DFT results

compound, symmetry, method, remark, heat of formation [eV per atom]
VTi₃S₆Se₂, P3m1, DFT (r2SCAN), doubtful: it includes the strain energy of another functional's geometry, -1.22